DFT results

[vdW-DF2] Mn₃Co₂Pt₃Ni₄ (P2/m): density of states within about 0.4 eV of the Fermi level = 1.203 states/eV per atom, spin polarisation near the Fermi level = 2.25 %, largest spin moment on one atom = 3.260 μB
[HSE06] ZrSn₃S₇Te (P3m1), +1.6% [11̄00] uniaxial strain: density of states within about 0.4 eV of the Fermi level = 0.109 states/eV per atom
[AM05] Ti₅TaRu₆ (Cmmm), -1% equibiaxial strain in (100): density of states within about 0.4 eV of the Fermi level = 0.484 states/eV per atom
[PBEsol] Ti₂TaMoC₃ (P1̄), +0.5% equibiaxial strain in (010): density of states within about 0.4 eV of the Fermi level = 0.429 states/eV per atom, energy relative to the unstrained cell = 0.810 meV/atom, mean in-plane stress, positive in tension = 2.233 GPa
[PBEsol] filled skutterudite LaRu₄Sb₁₂, +1.5% [001] uniaxial strain: density of states within about 0.4 eV of the Fermi level = 0.514 states/eV per atom, energy relative to the unstrained cell = 2.993 meV/atom, uniaxial stress, positive in tension = 2.725 GPa
[AM05] Nb₂CoAl₄ (Cm), FM ordering: density of states within about 0.4 eV of the Fermi level = 0.638 states/eV per atom, spin polarisation near the Fermi level = -4.73 %, largest spin moment on one atom = 0.360 μB
[WC] La4CuO7 (C2/m), -0.8% uniaxial strain along [100]: density of states within about 0.4 eV of the Fermi level = 0.063 states/eV per atom
[r2SCAN+D3(BJ)] Hf2Zr2NbS10 (P3m1), +0.5% biaxial strain in the (0001) plane: density of states within about 0.4 eV of the Fermi level = 0.192 states/eV per atom, energy relative to the unstrained cell = 0.522 meV/atom, mean in-plane stress, positive in tension = 0.873 GPa
[PBEsol+SOC] U₂Co₃Si (P6₃/mmc): density of states within about 0.4 eV of the Fermi level = 1.610 states/eV per atom, largest spin moment on one atom = 0.120 μB, largest orbital moment on one atom, in size = 0.076 μB
[optB88-vdW] Si₂CP₄ (Aea2), +1.8% shear, axes [010] and [100]: density of states within about 0.4 eV of the Fermi level = 0.136 states/eV per atom, energy relative to the unstrained cell = 0.075 meV/atom, shear stress = 0.060 GPa
[PBEsol] Zr₃Pt₂Ni (P2₁/m): density of states within about 0.4 eV of the Fermi level = 0.752 states/eV per atom
[TPSS] Sn₂Si₄C₃Ge₃ (Pmm2), +1% equibiaxial strain in (010): density of states within about 0.4 eV of the Fermi level = 0.046 states/eV per atom